r2SCAN gives nitrogen vacancy near the HfO2/GaN(0001) interface (1.5 Å deep in GaN, interface 1, Ga-face (0001) GaN/HfO2) (remark: one site in one model; one charge is only metastable; the defect moves or rebonds away from this site; includes a wider rearrangement of the stack; the same calculation in HSE06 missed its lab check) a thermodynamic charge transition level ε(+1/0) referenced to the GaN valence band maximum of 4.08 eV and a thermodynamic charge transition level ε(+1/-1) referenced to the GaN valence band maximum of 3.07 eV.